Computed values

Formula, Symmetry, System, Method, Remark, Result
(10-11) F6Mn2Sr surface, "P-31m, #162", film 14.0 angstroms in thickness, optB88-vdW, -, E_vac − E_CBM 2.47 eV
AgBiCu4, "F-43m, #216", "Mg_Ag, substituted fraction x = 1/4", HSE03, doubtful, electronic density of states near the Fermi level (within about 0.4 eV) 0.227 states/eV per atom
CaMg2Cu4, I4/mmm, -, r2SCAN+rVV10, -, electronic density of states near the Fermi level (within about 0.2 eV) 0.325 states/eV per atom
(311) L12 Ir3Ti surface, -, film 4.6 angstroms in thickness, vdW-DF-C09, -, WF 4.41 eV
CaCd2O4Sn, "Pmm2, #25", -, DFT (PBEsol), -, formation energy -1.54 eV/atom
(001) CoRh4V4 surface, "I4/mmm, #139", film 5.5 angstroms in thickness, DFT (r2SCAN), doubtful, specific surface energy 2.63 J/m²
As3In5S3, "Pm, #6", "Sn_In (next to 4 As), substituted fraction x = 1/15", SevenNet-0 (machine-learned potential), -, substitution energy 0.45 eV
(001) BiLaO4 surface, "C2/c, #15", film 4.1 angstroms in thickness, BLYP, doubtful: it includes the strain energy of another functional's geometry, specific surface energy 0.45 J/m²
Y8As3PS3, R-3m, "neutral H interstitial, 30-atom cell", DFT (r2SCAN), -, maximum atomic displacement in the host lattice 0.082 angstrom
(10-10) Ag3Ca2Mg surface, "P-3m1, #164", film 8.7 angstroms in thickness, DFT (r2SCAN), -, specific surface energy 0.76 J/m²
GeMn2SiY, "I4mm, #107", -, DFT (PBEsol), -, atomic volume 15.6 Å³ per atom
AgAl2Mn, "P4/mmm, #123", "Cu_Mn, substituted fraction x = 1/8", DFT (PBEsol), -, electronic density of states near the Fermi level (within about 0.4 eV) 0.516 states/eV per atom; electron spin polarization in an energy window around EF -30.09 %; total magnetic moment per cell 12.58 μ_B; maximum local spin moment 2.065 μ_B
MgCdZnSe3, P3m1, "neutral Se vacancy (next to 3 Cd and 1 Zn), 48-atom cell, from the pure elements", DFT (r2SCAN), -, defect formation enthalpy ΔHf 2.91 eV
Mo3Se6TaTe2, "Cm, #8", -, DFT (r2SCAN), doubtful: it includes the strain energy of another functional's geometry, formation energy -0.65 eV/atom
Nb3Te4, "P63/m, #176", "Ca_Nb, substituted fraction x = 1/12", hybrid DFT (HSE06), -, electronic density of states near the Fermi level (within about 0.4 eV) 0.261 states/eV per atom
Hf2PtSe4TeS, Cm, -, r2SCAN+D3(BJ), doubtful, direction-averaged hole mass mh (harmonic mean) 0.255 m₀